First-principles data

1. VMo2 (Cmcm), (010) surface, 19.5 Å film: vdW-DF2 (remark: doubtful: the k-mesh, or the interpolation on it, may be too coarse) density of states within about 0.2 eV of the Fermi level 0.759 states/eV per atom
2. CaLa₂Cu₃(110) (No. 123), 10.0 Å slab: DFT (r2SCAN) density of states within about 0.2 eV of the Fermi level 0.854 states/eV per atom
3. W₂P₃ (No. 12): vdW-DF density of states within about 0.2 eV of the Fermi level 0.329 states/eV per atom
4. Ti₅Te₄(110) (No. 87), 7.1 Å slab: HISS density of states within about 0.2 eV of the Fermi level 0.407 states/eV per atom
5. IrNiSi (No. 129): DFT-PBEsol density of states within about 0.2 eV of the Fermi level 0.780 states/eV per atom, shear modulus (Hill average) 75.36 GPa, Young's modulus (Hill average) 206.4 GPa, elastic constant C11 318.7 GPa, elastic constant C12 233.9 GPa, elastic constant C13 211.3 GPa
6. SrIr4Ga2Ge4, (001) film, about 9 Å thick (on the ordered crystal's own axes), with Sn for the outermost Ge: DFT (r2SCAN) (remark: doubtful) density of states within about 0.2 eV of the Fermi level 0.313 states/eV per atom
7. Sr₂Pd₂Bi₃ (No. 12): WC density of states within about 0.2 eV of the Fermi level 0.494 states/eV per atom
8. AuCu₂Zn(110) (No. 25), 6.5 Å slab: HSE12s (remark: doubtful) density of states within about 0.2 eV of the Fermi level 0.291 states/eV per atom
9. Pt₃Cu₂(10-10) (No. 164), 4.7 Å slab: BEEF-vdW density of states within about 0.2 eV of the Fermi level 1.013 states/eV per atom
10. NiZn₁₃(110) (No. 12), 12.0 Å slab: hybrid DFT (HSE06) density of states within about 0.2 eV of the Fermi level 0.213 states/eV per atom
11. BaZrIr (P4/nmm), (100) surface, 11.7 Å film: vdW-DF3-opt1 density of states within about 0.2 eV of the Fermi level 1.232 states/eV per atom
12. RuIn3, (100) film, about 7 Å thick, with Pb for the outermost In: DFT (r2SCAN) density of states within about 0.2 eV of the Fermi level 0.749 states/eV per atom
13. ScZr₂Au₆(010) (No. 12), 7.7 Å slab: HISS density of states within about 0.2 eV of the Fermi level 0.409 states/eV per atom
14. Y₃NiIn₅, (10-10) slab, thickness: approx. 13 Å, indexing: ordered cell: DFT (r2SCAN) density of states within about 0.2 eV of the Fermi level 0.481 states/eV per atom
15. FeNi₅(110) (No. 123), 5.2 Å slab: r²SCAN+rVV10 density of states within about 0.2 eV of the Fermi level 1.121 states/eV per atom, spin polarisation near the Fermi level -74.13 %, largest spin moment on one atom 3.307 μB
16. MgPt₈(110) (No. 139), 17.6 Å slab: HISS density of states within about 0.2 eV of the Fermi level 0.648 states/eV per atom
17. HfTi₂Ga₂ (No. 127): rev-vdW-DF2 density of states within about 0.2 eV of the Fermi level 1.008 states/eV per atom
18. YNi2Sb2, (100) film, about 9 Å thick (on the ordered crystal's own axes): DFT (r2SCAN) density of states within about 0.2 eV of the Fermi level 0.520 states/eV per atom
19. VMoRu(100) (No. 129), 7.5 Å slab: rev-vdW-DF2 density of states within about 0.2 eV of the Fermi level 0.996 states/eV per atom
20. Ta₅Mo₂, (0001) slab, roughly 13 Å in thickness, a {111} face of the cubic parent, outermost tantalum substituted with tungsten: MS0 density of states within about 0.2 eV of the Fermi level 0.929 states/eV per atom
21. Pd3Au (I4/mmm), (100) surface, 7.9 Å film: DFT (LDA) density of states within about 0.2 eV of the Fermi level 1.707 states/eV per atom
22. MoCu₄ (No. 139): hybrid DFT (HSE06) density of states within about 0.2 eV of the Fermi level 0.306 states/eV per atom
23. TaWMo (I4mm), (110) surface, 13.5 Å film: hybrid DFT (HSE06) density of states within about 0.2 eV of the Fermi level 0.499 states/eV per atom
24. Ir₃Co(100) (No. 44), 8.1 Å slab: DFT (r2SCAN) density of states within about 0.2 eV of the Fermi level 1.092 states/eV per atom, spin polarisation near the Fermi level -23.99 %, largest spin moment on one atom 2.239 μB